First-principles data

According to r2SCAN fit to orders, mean field, BaMnSbAs [Imm2, #44] (transition: Néel) has a mean-field Néel temperature by the fit to orders of 1117 K.

At the r2SCAN meta-GGA level, CaNiRhP2 [I4/mmm] shows an energy of formation of -0.96 eV per atom.

At the r2SCAN+rVV10 level, FeS [I-4m2] shows a lead of parallel spins with both orders on one structure of -281.0 meV per magnetic atom, a change of the lead of parallel spins for each 1% more volume of 6.09 meV per magnetic atom, a size of the moments with parallel spins over that in the opposed order of 1.11, a share of the antiparallel order's lead that 1% more volume takes away of 2.2 % and a lead of the antiparallel order, with both orders on one structure of 281 meV per magnetic atom.

According to HSE06 hybrid DFT, BiCdO2Br [I4mm] has a calculated least direct gap of 2.90 eV.

According to G₀W₀@r2SCAN, palmierite-type Ba3Nb2O8 [R-3m, #166] (start: r²SCAN) has a least direct gap by G0W0 from r2SCAN of 6.71 eV and an excess of the least direct gap over the band gap by G0W0 from r2SCAN of 0.09 eV.

Experimentally, GdSi (Pnma) has a density of 6.976 g/cm³ (X-ray). According to DFT (PBE), GdSi [Pnma, #62] has a density of 6.89 g/cm³, a cohesive energy of 4.93 eV/atom and a states at Fermi level of 0.34 per eV per atom.

At the r2SCAN meta-GGA level, Mg2Ni3GaH2 [P4/mmm, #123] shows an energy above competing phases of 53 meV/atom and a states at Fermi level of 0.26 per eV per atom.

According to r2SCAN meta-GGA, YNpN2 [P4/nmm, #129] has an energy of formation of -1.75 eV per atom.

At the r2SCAN meta-GGA level, Li3MgOsO5 [C2/c, #15] shows a largest atomic moment of 1.38 μB and a magnetisation of 0.39 T.

At the DFT (PBEsol) level, ScRh3B [Pmmm] (remark: the magnetic order is undecided) shows a largest atomic moment of 1.03 μB, a magnetisation of 0.03 T and a size of the spin polarisation at Fermi level of 4 %.

According to r2SCAN+rVV10, KOH·3H2O [Cmm2, #35] has a net moment of 0.00 μB per atom.

Measurements on CdGeO3 (diopside type, C2/c) find a density of 5.7 g/cm³ (direct density measurement). According to r2SCAN meta-GGA, CdGeO3 perovskite [Pnma, #62] has a density of 7.54 g/cm³, an energy above competing phases of 82 meV/atom and a cohesive energy of 4.26 eV/atom.